Computed values

When the point defect Re_Mg in ordered Mg0.25Zn0.75Se [P-43m] (ordered alloy, chemical potentials referenced to the elemental phases) is calculated with hybrid DFT (HSE06) (remark: a hybrid suits this metal reservoir poorly; not checked against measurements), the formation energy with Fermi level in mid gap is 5.14 eV, the most stable charge with Fermi level in mid gap is 1 e, the formation energy with Fermi level at valence band top (charge +3) is 2.98 eV, the formation energy with Fermi level at valence band top (charge +2) is 3.12 eV, the formation energy with Fermi level at valence band top (charge +1) is 3.82 eV and the formation energy with Fermi level at valence band top (charge 0) is 5.47 eV.
When a Ga atom (bonded to 4 O at 1.79 to 1.88 Å) in amorphous Ga2O3 (non-defective cell, melt-quench realization 8) is calculated with r2SCAN with semicore states (remark: such values missed their lab check; a learned potential made the glass; the sign means little, as η is near 1), the quadrupole coupling C_Q of ⁷¹Ga is 14.0 MHz.
When the aqueous reaction H2O2 + H16Ge10O2 (SMILES [OH][Ge]1([OH])[GeH]2[GeH2][GeH]3[GeH2][GeH]([GeH2]2)[GeH2][GeH]1[GeH2]3) → H2O + H16Ge10O3 (SMILES [OH][Ge]1([OH])[O][GeH]2[GeH2][GeH]3[GeH2][GeH]([GeH2]2)[GeH2][GeH]1[GeH2]3) (in pure water, 1 M undissociated molecules, continuum solvation only) is calculated with LC-ωPBE-D3(BJ)/SMD//B3LYP-D4 (remark: checked against only a few measurements), the Gibbs energy of reaction at 25 °C is -358.0 kJ/mol.
We ran harmonic transition-state theory on RPBE//rev-vdW-DF2 on the dissociation of adsorbed HCOOH into adsorbed HCOO and H on Ir(100) and found that its log10 of the forward rate constant in s⁻¹ (200 °C) is 10.6, its log10 of the forward rate constant in s⁻¹ (300 °C) is 11.0, its log10 of the forward rate constant in s⁻¹ (400 °C) is 11.3, its log10 of the backward rate constant in s⁻¹ (300 °C, per site at unit coverages) is 5.6 and its log10 of the reaction probability per collision from the gas (300 °C) is -4.0.
When the reaction Al(CH3)2Cl* → Al(CH3)2* + Cl* on Al-terminated Al3Ti(110) precovered with 8.6 Br per nm² (1.4 nm² cell) is calculated with RPBE//rev-vdW-DF2 (remark: the layer has a lower arrangement that the search missed; the surface itself rearranges; counts from the reactant's rearranged layer; the top may be too high, as its layer is in a higher form than the reactant's; may include a further rebuilding of the surface; it binds differently on the clean surface; the clean surface's value is doubtful), the energy of the transition state less that on the clean surface, both relative to the gas is 2.41 eV.
We ran DFT (r2SCAN) on an O atom (bonded to 3 In; to 4 In without the defect; 3.34 Å from the defect) at two interstitial H from a split H2 (charge 0; as one H on metal and a hydroxyl; the metals nearest to either H are In at 1.8 Å, In at 2.6 Å, In at 2.6 Å, In at 2.6 Å and In at 2.7 Å) in amorphous InGaZnO_x (In/Ga/Zn molar ratio 4/1/1) (remark: not checked against measurements; a learned potential made the glass; with the core hole its sign may differ) and found that its initial-state O 1s binding-energy shift (relative to its element's mean in the defect-free film) is -0.29 eV and its initial-state O 1s binding-energy shift (relative to the same atom without the defect) is -0.29 eV.
We ran DFT (r2SCAN) on an unsupported Ø 0.59 nm nanowire with [100] axial orientation, made of triniobium aluminide [Pm-3n] (wire stoichiometry Al2Nb6, 8 atoms in the 1D unit cell) (remark: this method missed its lab check on elements' work functions; magnetic here, unlike the bulk, perhaps spuriously) and found that its work function is 3.73 eV.
We ran hybrid DFT (HSE06) on the Si_Ge–F_O pair in α-quartz germanium(IV) oxide (charge 0, spin 1/2, about C1 symmetry, nucleus: O with 2 Ge at 1.74 to 1.78 Å, 1.78 Å from the atom with the most spin) (remark: this charge is never the stable one) and found that its principal ¹⁷O hyperfine value (smallest in size) is -39.1 MHz, its principal ¹⁷O hyperfine value (middle in size) is -40.6 MHz, its principal ¹⁷O hyperfine value (largest in size) is -104 MHz and its core-polarization part of the isotropic ¹⁷O hyperfine coupling is 17.1 MHz.
We ran DD-r2SCAN on the V_C–S_C pair in 4H-carborundum [P63mc] (on a hexagonal C lattice site and a quasi-cubic C lattice site, respectively, total spin moment 1 μB in the +3 charge state and 0 μB in the +2 charge state) (remark: the pair isn't bound at some charges; such values missed their lab check) and found that its emission width at 0 K (electron capture at charge +3) is 0.42 eV.
We ran DFT (r2SCAN) on the point defect Ag_Ga in CuAu-I ordered In0.5Ga0.5As [P-4m2] (atomically ordered alloy, global-minimum geometry for each charge state q) (remark: one charge would lose its carrier to a band; not checked against measurements) and found that its transition level above valence band (-1/-2) is 0.40 eV, its pressure coefficient of the transition level's height above the valence band (-1/-2) is 12 meV/GPa and its pressure coefficient of the transition level's depth below the conduction band (-1/-2) is 84 meV/GPa.
When a pair of substitutional manganese (replacing ruthenium) and interstitial carbon atoms in elemental ruthenium [P63/mmc] (cell with 96 lattice sites, defect–defect distance 3.34 Å, 3 bridging host atoms, C 6-fold coordinated to Ru) is calculated with RPBE on rescaled r2SCAN geometries (remark: not checked against measurements; the functionals find different magnetic states), the binding energy (positive if they attract) is 0.079 eV.
We ran r2SCAN on HSE06 geometries on the H_i–Ca_Al pair in alpha-aluminum(III) oxide [R-3c] (-1 charge state, S = 1/2, symmetry close to C1) (remark: this charge is never the stable one) and found that its net spin on all the Al atoms is 0.02 electrons, its net spin on all the Ca atoms is 0.00 electrons, its net spin on all the H atoms is 0.65 electrons and its net spin on all the O atoms is 0.33 electrons.